Compound & Symmetry & Functional & Result \\
\hline
Y5InSe4 & I4/m & r2SCAN+rVV10 & Y 4d partial density of states at the Fermi level per eV per Y atom 0.50; In 5s partial density of states at the Fermi level per eV per In atom 0.005; In 5p partial density of states at the Fermi level per eV per In atom 0.27; Se 4p partial density of states at the Fermi level per eV per Se atom 0.061 \\
monoclinic V5Al2 & C2/m & r²SCAN & V 3d partial density of states at the Fermi level per eV per V atom 0.68; Al 3p partial density of states at the Fermi level per eV per Al atom 0.14 \\
Yb2TcH6 & Fm-3m & r²SCAN & Yb 5d partial density of states at the Fermi level per eV per Yb atom 0.033; Yb 4f partial density of states at the Fermi level per eV per Yb atom 5.22; Tc 4d partial density of states at the Fermi level per eV per Tc atom 0.19; H 1s partial density of states at the Fermi level per eV per H atom 0.012 \\
tetragonal La2SnSb4 & P-4m2 & r2SCAN+rVV10 & La 5d partial density of states at the Fermi level per eV per La atom 0.28; La 4f partial density of states at the Fermi level per eV per La atom 0.072; Sn 5s partial density of states at the Fermi level per eV per Sn atom 0.19; Sn 5p partial density of states at the Fermi level per eV per Sn atom 0.14; Sb 5s partial density of states at the Fermi level per eV per Sb atom 0.029; Sb 5p partial density of states at the Fermi level per eV per Sb atom 0.23 \\
tetragonal NiPd3Al4 & P4/mmm & r²SCAN & Ni 3d partial density of states at the Fermi level per eV per Ni atom 0.47; Pd 4d partial density of states at the Fermi level per eV per Pd atom 0.20; Al 3p partial density of states at the Fermi level per eV per Al atom 0.28 \\
tetragonal YMo2Ga2 & I4/mmm & r²SCAN & Y 4d partial density of states at the Fermi level per eV per Y atom 0.33; Mo 4d partial density of states at the Fermi level per eV per Mo atom 0.40; Ga 4s partial density of states at the Fermi level per eV per Ga atom 0.005; Ga 4p partial density of states at the Fermi level per eV per Ga atom 0.11 \\
HoNiIn & P-62m & r²SCAN & Ho 5d partial density of states at the Fermi level per eV per Ho atom 1.01; Ni 3d partial density of states at the Fermi level per eV per Ni atom 0.55; In 5s partial density of states at the Fermi level per eV per In atom 0.029; In 5p partial density of states at the Fermi level per eV per In atom 0.79 \\
tetragonal LaMoN3 & P4mm & r²SCAN & La 5d partial density of states at the Fermi level per eV per La atom 0.034; La 4f partial density of states at the Fermi level per eV per La atom 0.028; Mo 4d partial density of states at the Fermi level per eV per Mo atom 0.064; N 2p partial density of states at the Fermi level per eV per N atom 0.12 \\